DFT results

According to r2SCAN+rVV10, Cs2Gd2Bi2S [I4/mmm] has a calculated band gap of 0.00 eV.
At the DFT-HSE06 level, TlPdPaS3 [Cmcm] shows a calculated band gap of 1.27 eV.
At the DFT-HSE06 level, BaSb2S4 [Cc] shows a calculated band gap of 2.45 eV.
According to DFT-HSE06, K2CrMoN4 [P1] has a calculated band gap of 1.28 eV.
At the r2SCAN+rVV10 level, Ba12Pt5Au [C2/m] shows a calculated band gap of 0.00 eV.
At the DFT-r2SCAN level, TmHO [F-43m] (remark: 4f levels left out) shows a calculated band gap of 4.31 eV.
According to DFT-HSE06, RbKGeSe3 [P-1] has a calculated band gap of 2.54 eV.
According to DFT-HSE06, MoSb2 [C2/m] has a calculated band gap of 0.00 eV.